DFT results

amorphous SiO2 with 4.1 OH per nm², reaction O-H* + Ru(EtCp)2 → O-Ru(EtCp)* + EtCpH (Ru(EtCp)2 = bis(ethylcyclopentadienyl)ruthenium) at a full inhibitor layer of 2,2,6,6-tetramethyl-3,5-heptanedione (enol) (bound by Hthd + OH* → C11H19O2* + H2O; 1.4 per nm²), less one molecule per cell,, 1.45 nm² cell, gas at 10 Pa; transition-state theory on r2SCAN+rVV10 (remark: not checked against measurements; one patch of a glass that a learned potential made; the product can fall back, so it assumes a further step that takes 1 s; the slab has a lower form; with estimated vibrations); lg(r_net / s⁻¹) per site, competing pathways excluded, T = 350 °C: -10.3
clean (111) facet of Cu, reaction [C5H4N]* + Ru(tmm)(CO)3 → [C5H4N]Ru(tmm)(CO)2* + CO (Ru(tmm)(CO)3 = tricarbonyl(trimethylenemethane)ruthenium) at a full inhibitor layer of pyridine (bound by pyridine → C5H4N* + ½ H2; 4.7 per nm²), less one molecule per cell,, 1.48 nm² cell, gas at 10 Pa; transition-state theory on optB88-vdW//r2SCAN+rVV10 (remark: not checked against measurements; from a constrained structure, not a true saddle; the final products' energy is unknown; with estimated vibrations); lg(r_net / s⁻¹) per site, competing pathways excluded, T = 150 °C: -30.5; lg(r_net / s⁻¹) per site, competing pathways excluded, T = 250 °C: -24.9; lg(r_net / s⁻¹) per site, competing pathways excluded, T = 350 °C: -21.0
a-HfO₂ with a surface OH coverage of 6.7 per nm², reaction HfCl4 → HfCl3* + Cl* at a full inhibitor layer of FC6H4NH2 (bound by FC6H4NH2 + OH* → C6H5NF* + H2O; 3.3 per nm²), less one molecule per cell,, 1.19 nm² cell, gas at 10 Pa; transition-state theory on rev-vdW-DF2//r2SCAN+rVV10 (remark: not checked against measurements; one patch of a glass that a learned potential made; the product can fall back, so it assumes a further step that takes 1 s; with estimated vibrations); lg(r_net / s⁻¹) per site, competing pathways excluded, T = 150 °C: -11.3; lg(r_net / s⁻¹) per site, competing pathways excluded, T = 250 °C: -9.0; lg(r_net / s⁻¹) per site, competing pathways excluded, T = 350 °C: -7.4
clean (110) facet of W, reaction MoO2(acac)2 → C10H13MoO6* + H* (by C-H scission; MoO2(acac)2 = bis(acetylacetonato)dioxomolybdenum) at a full inhibitor layer of acetylacetone (enol) (bound by Hacac → C5H7O2* + ½ H2; 2.7 per nm²), less one molecule per cell,, 1.48 nm² cell, gas at 10 Pa; transition-state theory on r2SCAN+rVV10 (remark: not checked against measurements; assumes that the H is carried off; with estimated vibrations); lg(r_net / s⁻¹) per site, competing pathways excluded, T = 150 °C: 4.2; lg(r_net / s⁻¹) per site, competing pathways excluded, T = 250 °C: 4.1; lg(r_net / s⁻¹) per site, competing pathways excluded, T = 350 °C: 4.1
bare Ru(0001), reaction [C5H6O2]H* + Ru(EtCp)2 → [C5H6O2]Ru(EtCp)* + EtCpH (Ru(EtCp)2 = bis(ethylcyclopentadienyl)ruthenium) at a full inhibitor layer of acetylacetone (enol) (bound by Hacac → C5H7O2* + ½ H2; 2.5 per nm²), 1.57 nm² cell, gas at 10 Pa; transition-state theory on rev-vdW-DF2//r2SCAN+rVV10 (remark: not checked against measurements; the product can fall back, so it assumes a further step that takes 1 s; with estimated vibrations); lg(r_net / s⁻¹) per site, competing pathways excluded, T = 150 °C: -21.9; lg(r_net / s⁻¹) per site, competing pathways excluded, T = 250 °C: -17.9; lg(r_net / s⁻¹) per site, competing pathways excluded, T = 350 °C: -15.1
bare TiN(100), reaction CH3O3S* + H2 → MeSO3H + H* at a full inhibitor layer of methanesulfonic acid (bound by MeSO3H → CH3SO3* + ½ H2; 5.6 per nm²), 1.78 nm² cell, gas at 10 Pa; transition-state theory on r2SCAN+rVV10 (remark: this method missed its lab check on layers' densities and losses); lg(r_net / s⁻¹) per site, competing pathways excluded, T = 150 °C: -31.3; lg(r_net / s⁻¹) per site, competing pathways excluded, T = 250 °C: -23.6; lg(r_net / s⁻¹) per site, competing pathways excluded, T = 350 °C: -18.8; lg(r_net / s⁻¹) per site, competing pathways excluded, T = 450 °C: -15.7